Calculated properties

formula & system & functional & remark & Gibbs free energy of reaction at 700 K and 1 bar [kJ mol⁻¹] \\
\hline
the gas-phase reaction Cu(acac)(NCMe) → Cu(acac) + MeCN & NCMe: acetonitrile, acac: acetylacetonato & ωB97M-V//PBE0-D3(BJ) & this method missed its lab check & 11 \\
gas-phase reaction [InMe2(OtBu)]2 → 2 InMe2(OtBu) & - & ωB97M-V//PBE0-D3(BJ) & not checked against measurements & 74 \\